HSEsol predicts that magnesium sulfide [R3m] has a calculated band gap of 4.39 eV.

MS2 gives V3WN4 [Pmm2] (in the WMo3N4 lattice) a calculated band gap of 0.00 eV.

HISS predicts that Ti2N [R-3m] (on the lattice of Mo2N) has a calculated band gap of 0.00 eV.

CAM-B3LYP gives SrGeAs2O8 [C2/m] a calculated band gap of 8.19 eV.